Computed values

the aqueous cleavage of the Si-O bond of Si(OH)3-OSiH3 (a cluster model of SiO2) by OH⁻, 2 further explicit waters, etchant at 1 mol/L, associative path / ωB97M-V/SMD//B3LYP-D4 (remark: this method missed its lab check) / gas-phase electronic part of the Gibbs energy barrier at 25 °C: 9.8 kJ/mol / continuum solvation part of the Gibbs energy barrier at 25 °C: 37.0 kJ/mol / zero-point part of the Gibbs energy barrier at 25 °C: -1.7 kJ/mol / thermal enthalpy part of the Gibbs energy barrier at 25 °C: -2.9 kJ/mol / entropic (-TΔS) part of the Gibbs energy barrier at 25 °C: 7.1 kJ/mol
Sc-doped zinc-blende GaN (12.5% of cations replaced), relaxed lattice parameters and positions (zero stress), one Ga42Sc6N48 SQS, no configurational averaging / HSE06 on r2SCAN+rVV10 geometries (remark: not checked against measurements) / highest filled level relative to the wurtzite phase's (aligned at the anions): -0.06 eV / lowest empty level relative to the wurtzite phase's (aligned at the anions): -0.16 eV